r²SCAN+rVV10 predicts that triclinic FeSe3V (P1, No. 1) has an E_f of -0.62 eV per atom.